Calculated properties

According to LDA+SOC, Pt2SSe2Te (P3m1) has a density of states within about 0.4 eV of the Fermi energy of 0.312 states/eV per atom.
At the WC level, a (100) film of Pt2Pd3 (about 8 Å thick ({211} on the underlying cubic axes)) shows a calculated band gap Eg of 0.00 eV.